Calculated properties

According to HSE06, a cadmium atom occupying a zinc lattice site in InZnRbAs$_{2}$ in C2/m (site fraction 1/6) has a substitution energy of 0.23 eV. According to mTASK, AlPrH$_{6}$ in R$\bar{3}$m has a magnetic moment per atom of 0.25 μB per atom. At the r2SCAN level, a neutral H interstitial in LiO in P42/mnm (32-atom cell, Li-rich) (remark: doubtful) shows an E$_{f}$ of -0.54 eV. According to r2SCAN+rVV10, a neutral oxygen interstitial defect in Mo$_{3}$S$_{3}$Se$_{2}$Te in P1 (36-atom supercell, referenced to the pure elements) (remark: doubtful: it includes the strain energy of another functional's geometry) has an E$_{f}$ of 1.15 eV. According to LDA, Bi substituting for Te (site 4 of 4) in Ge8SSe3Te4 in Pm (1 in 8) (remark: doubtful: it includes the strain energy of another functional's geometry) has a substitution energy of 0.97 eV. At the SOGGA11 level, a niobium atom occupying an aluminum lattice site in zincblende AlAs in F$\bar{4}$3m (site fraction 1/27) shows a computed gap between the highest occupied and lowest unoccupied levels of 0.000 eV. At the HSE06 level, a neutral Mg vacancy (site 1 of 3) in Mg3ZrIr4 in P4/mmm (32-atom cell) shows a DOS within ~0.4 eV of E$_{F}$ of 0.336 states/eV per atom. According to HISS, BaCs$_{2}$I$_{4}$(010) in C2/m (t$_{film}$ = 10.2 Å) has an IP of 6.56 eV.